First-principles data

With HSE06@PBE, we obtain for orthorhombic Li2PdO2 (space group No. 71) a computed smallest direct gap of 3.566 eV.
Calculations on a (11-20) slab of hexagonal molybdenum phosphide (9.7 Å thick film) with WC (remark: doubtful: it includes the strain energy of another functional's geometry) yield a surface energy of 2.68 J/m2.
With PET-MAD-S 1.6+D3(BJ) (machine-learned potential), we obtain for a sheet of LaScTe3 (space group P3m1) (3 layers) a cleavage energy of 0.27 J/m2.
Calculations on a (101) slab of ThCr2Si2-type BaRh2As2 (7.7 Å thick film) with PET-MAD-S 1.6 (machine-learned potential) yield a surface energy of 0.88 J/m2.
With PET-OMat-S (machine-learned potential), we obtain for orthorhombic VTaSe4 (space group No. 65) a volume of 22.7 Å³/atom.
With PET-OMat-S (machine-learned potential), we obtain for the neutral iodine vacancy (site 2 of 2) in tetragonal Cs2SnBrI5 (space group No. 107) (36-atom supercell, referenced to the pure elements) a formation energy of 0.46 eV.
Calculations on tetragonal ordered AlAs0.5Sb0.5 (space group No. 115) with GGA-PBEsol yield a lattice constant a of 4.188 Å, a lattice constant c of 5.931 Å, a density of 4.002 g/cm³, a mean distance to the nearest neighbour of 2.534 Å and a mean distance from As to its 4 nearest neighbours of 2.501 Å.
Calculations on In4AlP2As3 (space group I-4m2) with GGA-PBEsol yield a volume of 25.9 Å³/atom.